Computed values

With ωB97X-D3(BJ), we obtain for gaseous FeH(CO)4 (name: tetracarbonylhydridoiron) a ∠(C–Fe–H)_max of 172 degrees.